DFT results

With hybrid DFT (HSE06), we obtain for a defect pair of C incorporated on the O sublattice and Nb incorporated on the Hf sublattice in baddeleyite-type HfO<sub>2</sub> (charge 0, spin 1/2, on the O site with 4 Hf at a mean 2.20 Å, about C1 symmetry, nucleus: Hf with 6 O at 2.03 to 2.25 Å and 1 C at 2.37 Å, 2.37 Å from the atom with the most spin) (remark: this charge is never the stable one) a net spin within the atom's Voronoi cell of 0.067 electrons, an integrated s spin density inside the atomic PAW sphere of 0.002 electrons, a N<sub>p</sub>↑ − N<sub>p</sub>↓ in the atom's PAW sphere of 0.007 electrons and a d-orbital spin population in the atom's PAW sphere of 0.049 electrons.
With DD-PBE0 on HSE06 geometries, we obtain for Pt incorporated on the Si sublattice in 4H-CSi in P6<sub>3</sub>mc, No. 186 (4H polytype, charge -2, spin 1, on the hexagonal site of Si, about C3v symmetry, nucleus: Si with 4 C at 1.82 to 1.91 Å, 3.1 Å from the atom with the most spin, mean of 3 alike) (remark: the ground state is unsure) a net spin within the atom's Voronoi cell of 0.007 electrons.